compound & symmetry & functional & width of hyperbolic range [eV] & mean interband ε2 from 800 to 2500 nm \\
\hline
Mo2 Ta3 W1 & P4/mmm, tetragonal & DFT (r2SCAN) & 0.00 & 28 \\
Ag1 Ca1 Zn2 & Cmcm, orthorhombic & DFT (r2SCAN) & 0.00 & 40 \\
In2 Mg8 Sb1 & C2/m, monoclinic & DFT (r2SCAN) & 0.00 & 65 \\
Ba1 Ca1 In2 Mg2 & P-3m1, trigonal & DFT (r2SCAN) & 0.00 & 26 \\
Al5 Ti3 & Pmmm, orthorhombic & DFT (r2SCAN) & 0.00 & 34 \\
ScPd2Al4 & Pnma & DFT (r2SCAN) & 0.00 & 37 \\
Ir1 S2 Y3 & I4/mmm, tetragonal & DFT (r2SCAN) & 0.00 & 9.8 \\
Cd6 Sc1 Zr1 & P-6m2, hexagonal & DFT (r2SCAN) & 0.00 & 39 \\